Simulation summary

| compound | symmetry | theory | n<sub>r2SCAN</sub> | r²SCAN-calculated refractive index anisotropy Δn |
|---|---|---|---|---|
| cubic perovskite cesium magnesium fluoride | - | r2SCAN, on the structure from HSE06, of the electrons alone, at long wavelengths | 1.537 | 0.000 |
| LiPa<sub>7</sub>P<sub>4</sub>S<sub>12</sub> | P1 | r2SCAN, on the structure from r2SCAN+rVV10, of the electrons alone, at long wavelengths | 3.616 | 0.245 |